Calculations on the (110) surface of Zn2Sn2Sb3As (C2) with r2SCAN+rVV10 (remark: may be polar) yield a surface energy of 0.73 J/m2.
Calculations on Fe₁₂As₅ (0001) (R32, No. 155) with r2SCAN+rVV10 yield a surface energy of 1.48 J/m2.
Calculations on Pb₂WO₅ (110) (C2/m, No. 12) with r²SCAN yield a surface energy of 0.31 J/m2.
Calculations on Zr₆CoAs₂ (213̄0) (P6̄2m, No. 189) (ISPIN = 1) with r²SCAN yield a surface energy of 1.70 J/m2.
With r²SCAN, we obtain for HgMn₂Te₄ (100) (Fd3̄m, No. 227) a surface energy of 0.35 J/m2.
With r²SCAN, we obtain for Sc₂Ti₃Si₄ (113̄) (P2₁/c, No. 14) a surface energy of 1.97 J/m2.
With r²SCAN, we obtain for Sc₂MgGe₂ (100) (P4/mbm, No. 127) a surface energy of 1.30 J/m2.
With r²SCAN, we obtain for half-Heusler LiBeAs (331) a surface energy of 0.55 J/m2.
Calculations on Sr₂Zn₇ (011̄2) (R3̄m, No. 166) with r²SCAN yield a surface energy of 0.76 J/m2.
Calculations on the (10-1) surface of (C2SF7)(AsF6) (P21/c) with r2SCAN+rVV10 yield a surface energy of 0.13 J/m2.
Calculations on Hf₃Co₈Cu (101̄4) (R3m, No. 160) with r²SCAN yield a surface energy of 2.49 J/m2.
With r²SCAN, we obtain for the (105) surface of SrNb2Sb2O9 (I4/mmm) a surface energy of 0.40 J/m2.
Calculations on Ag₂BeSiS₄ (112) (I4̄, No. 82) with r2SCAN+rVV10 yield a surface energy of 0.73 J/m2.
Calculations on Ca₂Si₃ (111) (Cmcm, No. 63) with r²SCAN yield a surface energy of 0.63 J/m2.
Calculations on the (011) surface of BiMgO3 (P21/c) with r²SCAN (remark: perhaps lowered by a distortion) yield a surface energy of 0.65 J/m2.
With r²SCAN, we obtain for CaCu₅ (112̄1) (P6/mmm, No. 191) a surface energy of 1.31 J/m2.